Calculated properties

1. amorphous SiO2 with 4.1 OH per nm², surface O atom (bonded to Si, and to Al of the adsorbate; 0.3 Å below the adsorbate-free surface's top heavy atom) beside the adsorbed product of the step O-H* + AlCl3 → O-AlCl2* + HCl, coverage 0.69 per nm²: r2SCAN ΔSCF on r2SCAN+rVV10 geometries (remark: its lab check passed, but had no case like this; one small patch, and a learned potential made the glass; the surface is metastable, as it has a lower form; the product may have lower forms) O 1s XPS binding energy referred to the vacuum level of the surface before adsorption and calibrated to a single measured peak 537.12 eV, O 1s relative binding energy (substrate line set to zero) -1.08 eV, initial-state O 1s chemical shift referenced to the substrate signal -1.14 eV, final-state contribution to the O 1s core-level shift relative to the substrate peak 0.06 eV
2. Al<sub>2</sub>O<sub>3</sub> (amorphous, 7.2 surface OH per nm²), surface O atom (bonded to 3 Al; accepting an H bond from O; 2.9 Å below the adsorbate-free surface's top heavy atom) beside intact adsorbed TiBr4, surface concentration Γ = 0.90 nm⁻²: r2SCAN ΔSCF on r2SCAN+rVV10 geometries (remark: its lab check passed, but had no case like this; one small patch, and a learned potential made the glass; the surface is metastable, as it has a lower form; partly dissociated, with a bond stretched by over 18%; a bond of the surface opens) O 1s XPS binding energy referred to the vacuum level of the surface before adsorption and calibrated to a single measured peak 536.05 eV, O 1s relative binding energy (substrate line set to zero) 0.02 eV, initial-state O 1s chemical shift referenced to the substrate signal 0.00 eV, final-state contribution to the O 1s core-level shift relative to the substrate peak 0.02 eV
3. amorphous HfO2 with 6.7 OH per nm², surface O atom (bonded to H and Hf, and to Mg of the adsorbate; 1.2 Å below the adsorbate-free surface's top heavy atom; one of 2 alike) beside intact adsorbed MgCp2, coverage 0.84 per nm²: r2SCAN ΔSCF on r2SCAN+rVV10 geometries (remark: its lab check passed, but had no case like this; one small patch, and a learned potential made the glass; partly dissociated, with a bond stretched by over 18%) O 1s XPS binding energy referred to the vacuum level of the surface before adsorption and calibrated to a single measured peak 535.51 eV, O 1s relative binding energy (substrate line set to zero) 1.16 eV, initial-state O 1s chemical shift referenced to the substrate signal 0.24 eV, final-state contribution to the O 1s core-level shift relative to the substrate peak 0.92 eV